The reaction [C4H9S]* + Ru(tmm)(CO)3 → [C4H9S]Ru(tmm)(CO)2* + CO (Ru(tmm)(CO)3 = tricarbonyl(trimethylenemethane)ruthenium) at a full inhibitor layer of butanethiol (bound by BuSH → C4H9S* + H*; 0.8 per nm²) on clean amorphous HfO2 (lateral cell area 1.19 nm², under 10 Pa of gas) was studied in transition-state theory on rev-vdW-DF2//r2SCAN+rVV10 (remark: not checked against measurements; an unconfirmed saddle; one patch of a glass that a learned potential made; with estimated vibrations), where its log10 of the net rate per site in s⁻¹ at 150 °C, ignoring competing reactions equals -9.8, its log10 of the net rate per site in s⁻¹ at 250 °C, ignoring competing reactions equals -7.9 and its log10 of the net rate per site in s⁻¹ at 350 °C, ignoring competing reactions equals -6.6.